compound & space group & functional & result \\
\hline
RbFeTi3O8 & Amm2, orthorhombic & DFT (r2SCAN) & ΔHf -2.87 eV atom⁻¹ \\
Rb2SbCl6 & P4/mmm, tetragonal & hybrid DFT (HSE06) & theoretical Eg 0.19 eV \\
Ca2ZrTe4 & Cmmm & hybrid DFT (HSE06) & theoretical Eg 0.92 eV \\
RbKGa3 & I4/mmm, tetragonal & DFT (r2SCAN) & magnetic moment per atom 0.00 Bohr magnetons per atom \\